Ru2GaAs [P21] | r²SCAN | formation energy from the elements -0.27 eV atom⁻¹
Sc3Ti4WN8 [R-3m], (01-12) surface | RPA, on RPBE's structures | CO adsorption energy (RPA) -1.31 eV
tetragonal KHfON [P4/nmm, #129] | r²SCAN | ρ 5.99 g cm⁻³ | energy relative to competing phases -42 meV atom⁻¹ | cohesive energy 5.92 eV atom⁻¹
cubic Y₂Ni₂O₇ [Fd3̄m, #227], temperature: 300, carriers: electrons, doping: 19 | r²SCAN+U | effective polar optical phonon energy 43 meV | P-wave modulus M as provided to AMSET 362 GPa
triclinic SrMg₅Sn₃N₈ [P1, #1] | r²SCAN | formation energy from the elements -0.54 eV atom⁻¹
Sb3AsTe2 [P-3m1] | r²SCAN+D4 | mean atomic volume 30.5 Å³/atom
orthorhombic RbKBa₄SbAsO₂ [Pmma, #51] | r²SCAN+rVV10 | ρ 5.01 g cm⁻³ | energy relative to competing phases 45 meV atom⁻¹ | cohesive energy 3.92 eV atom⁻¹
hexagonal WTeSe [P6̄m2, #187] | r²SCAN+rVV10 | ρ 9.35 g cm⁻³ | energy relative to competing phases 51 meV atom⁻¹ | cohesive energy 4.82 eV atom⁻¹
monoclinic rubidium orthoborate (Rb₃BO₃) [P2₁/c, #14] | r²SCAN | formation energy from the elements -2.04 eV atom⁻¹
orthorhombic Th₂GeSi₃ [Imm2, #44] | HSE06 | mean atomic volume 21.0 Å³/atom
trigonal Ta₂Si₂C₅ [P3̄m1, #164] | r²SCAN | net magnetization 0.00 μ_B/atom
TaMoO5 [C2/m] | r²SCAN+U | bulk modulus K 161 GPa
tetragonal GdCuHg₁₆Be₂Se₂₀ [P4̄, #81] | HSE06 | computed bandgap 0.42 eV
trigonal GeSi₄H₂ [P3̄m1, #164] | r²SCAN+D4 | formation energy from the elements 0.04 eV atom⁻¹
Bi2Pt2O7 [Fd-3m], elements: metals | r²SCAN | lowest formation energy of an AB + BA antisite defect pair 2.27 eV
α-Fe2O3 [R-3c], (01-12) surface, slab: large | the study of adsorption in HSE06 (starting from r²SCAN's structures) | E_ads(H) from HSE06 -0.73 eV